| crystal | system | functional | remark | partial charge of the attacked zirconium from Bader analysis [e] | Bader charge q(O) of the leaving atom [e] | Bader charge of the sulfur from the molecule [e] | Bader charge on the transferred H atom [e] |
|---|---|---|---|---|---|---|---|
| vitreous ZrO2 | reaction Zr-O + H2S → Zr-SH + H-O of one molecule with one Zr-O bond, activated complex at one 2.01 Å bond selected for a low-lying TS, attacked Zr centre with 6 O ligands, departing O linked to 3 Zr at 99° and 151° to that bond | r²SCAN+rVV10 | a learned potential made the glass; other bonds change too; the highest of 2 saddles; the attacked bond doesn't fully break; a higher saddle may lie on the way | 2.62 | -1.30 | -0.27 | 0.18 |